Calculated properties

clean (010)-oriented NiSi surface (Pnma convention, b shorter than a and c), N atom (bonded to 2 C and Hf, and to Ni of the surface) of intact adsorbed Hf(NEtMe)4, adsorbed at an areal density of 0.44/nm²
functional: r2SCAN+rVV10
remark: the thin slab distorts; the surface is metastable, as it has a lower form
N-C bond length (min): 1.48 Å
N-C bond length (max): 1.49 Å
d(N–Hf): 2.14 Å
N–Ni bond length to the surface: 2.06 Å
height above the topmost non-hydrogen atom of the adsorbate-free surface: 2.5 Å

W(110), with half a layer of O in threefold hollows (2×1), N atom (in C6H14N; bonded to 2 C, and to 2 W of the surface) of the adsorbed product of the step SiH3(NiPr2) → SiH3* + NiPr2*, coverage 0.88 per nm²
functional: r2SCAN+rVV10
remark: the product may have lower forms
N-C bond length (min): 1.50 Å
N-C bond length (max): 1.51 Å
closest N–W contact distance to the surface: 2.22 Å
longest N–W bond length to the surface: 2.30 Å
height above the topmost non-hydrogen atom of the adsorbate-free surface: 0.8 Å

hydroxylated hexagonal La2O3(0001), with 10.0 OH per nm², N atom (in C8H20N2OTa; bonded to 2 C and Ta) of the adsorbed product of the step O-Ta(NtBu)(NEt2)2* + H2O → O-Ta(NtBu)(NEt2)(OH)* + HNEt2 (earlier: Ta(NtBu)(NEt2)3 binds at O-H and loses NEt2 as HNEt2), coverage 0.83 per nm²
functional: r2SCAN+rVV10
remark: one of several forms of this termination; the surface is metastable, as it has a lower form; the product may have lower forms
N-C bond length (min): 1.45 Å
N-C bond length (max): 1.46 Å
d(N–Ta): 2.03 Å
height above the topmost non-hydrogen atom of the adsorbate-free surface: 2.6 Å

(101) face of alpha-cristobalite SiO$_{2}$ carrying 4.9 hydroxyls per square nanometre as single silanols, N atom (bonded to 2 C and Mg; accepting an H bond from O; one of 4 alike) of intact adsorbed bis(N,N'-diisopropylacetamidinato)magnesium, adsorbed at an areal density of 0.61/nm²
functional: r2SCAN+rVV10
remark: at best metastable, as a reacted form is lower
N-C bond length (min): 1.36 Å
N-C bond length (max): 1.47 Å
d(N–Mg): 2.16 Å
d(H···A) of the H-bond accepted from O: 1.61 Å
height above the topmost non-hydrogen atom of the adsorbate-free surface: 2.1 Å

(010) β-Ga$_{2}$O$_{3}$ hydroxylated to 5.8 bridging and 5.8 terminal OH/nm², N atom (in C6H18N3Zr; bonded to 2 C and Zr, and to Ga of the surface) of the adsorbed product of the step O-H* + Zr(NMe2)4 → O-Zr(NMe2)3* + HNMe2, adsorbed at an areal density of 0.73/nm²
functional: r2SCAN+rVV10
remark: the product may have lower forms
N-C bond length (min): 1.46 Å
N-C bond length (max): 1.47 Å
d(N–Zr): 2.39 Å
N–Ga bond length to the surface: 2.04 Å
height above the topmost non-hydrogen atom of the adsorbate-free surface: 0.3 Å